Computed values

Task: estimate the DFT-r2SCAN result for beta-LaS3Yb.
Answer: ΔH_f -2.29 eV per atom